{"compound": "α-IrSn4", "system": "119Sn Mössbauer effect", "method": "r2SCAN meta-GGA", "average Mössbauer isomer shift (IS) referenced to CaSnO3 or SnO2 [mm/s]": 2.21}